Task: estimate the WC result for the (0 0 1) fcc nickel surface (film thickness 10.6 Å).
Answer: spin polarization near the Fermi level -80.76 % and maximum spin magnetic moment on a single atom 0.754 μB